Computed values

Task: estimate the r²SCAN result for AgCu2O4 [I41/a].
Answer: cell volume per atom 10.7 Å³/atom

Task: estimate the r²SCAN result for Al2IrO5 [Cmcm].
Answer: cell volume per atom 10.6 Å³/atom